formula & space group & system & functional & remark & result \\
\hline
intermetallic Ra$_{3}$MgAu$_{5}$ & Pmmn, No. 59 & - & r2SCAN & - & calculated density 10.17 g/cm^3; E$_{hull}$ (compound itself excluded from the hull) -1 meV/atom; cohesive energy of the solid 3.28 eV per atom; N(E$_{F}$) 0.39 per eV per atom \\
Al3BC & P3m1 & - & r2SCAN & - & total magnetic moment per atom 0.0 Bohr magnetons per atom \\
Ga$_{8}$Li$_{5}$NaSb$_{2}$Te$_{12}$ & P1, No. 1 & - & HSE06 & - & theoretical E$_{gap}$ 1.9 eV \\
tantalum metal & Im-3m, No. 229 & - & r2SCAN+rVV10 & - & total magnetic moment per atom 0.0 Bohr magnetons per atom \\
Fe$_{5}$Mn$_{3}$VMg$_{6}$H$_{30}$ & P1, No. 1 & - & r2SCAN & - & total magnetic moment per atom 0.0 Bohr magnetons per atom \\
Ga$_{3}$AsS$_{3}$ & P222$_{1}$, No. 17 & carriers: holes & HSE06 & - & minimum effective mass of holes over all directions at the HSE06 level 0.56 m_0; largest eigenvalue of the HSE06 hole effective mass tensor 1.17 m_0; assured hole density-of-states effective mass (HSE06) 0.76 m_0; N$_{v}$*K* for holes (HSE06) 0.9; assured p-type complexity factor at the HSE06 level 0.9; min[E$_{VB1}$(k) − E$_{VB2}$(k)] for the top two valence bands near the VBM (HSE06) 0.03 eV \\
Mg$_{2}$ZnO$_{3}$ (magnesium zinc oxide) & Cmcm, No. 63 & - & r2SCAN & or more & maximum eigenvalue of the hole effective-mass tensor 50 m_0 \\
Zr$_{4}$GaPb$_{2}$N$_{2}$ (zirconium gallium lead nitride) & P3m1, No. 156 & (0001) facet, slab: large & r2SCAN & - & r2SCAN-calculated adsorption energy E$_{ads}$ for NH$_{3}$ -0.91 eV \\